Crystal & Space group & Functional & Remark & Energy of mixing ΔE$_{mix}$ (reference states: Al$_2$TiO$_5$ and Al$_2$ZrO$_5$, both in space group Cmcm) [meV/atom] \\
\hline
orthorhombic TiZrAl$_4$O$_{10}$ & Amm2, no. 38 & SevenNet-0 (machine-learned potential) & doubtful: the cell and its end members may not have kept one structure & 3.532 \\